compound, system, method, remark, defect level (+1/0) above EV of 4H-SiC [eV], +1/0 defect level measured down from the conduction-band bottom of 4H-SiC [eV], "Et − Ev (+1/0), a-SiO2 [eV]", "trap depth below the conduction band of amorphous SiO2, +1/0 transition [eV]", defect level (0/-1) above EV of 4H-SiC [eV], 0/-1 defect level measured down from the conduction-band bottom of 4H-SiC [eV]
C_Si near the SiO2/4H-SiC polar-face interfaces (model 3), "3.2 Å into 4H-SiC from interface 1 (Si face, (0001), 4H-SiC/SiO2), site bonded to 4 C", HSE06 hybrid DFT, one site in one model; this method missed its lab check, 0.00, 3.13, 2.48, 4.99, 2.95, 0.19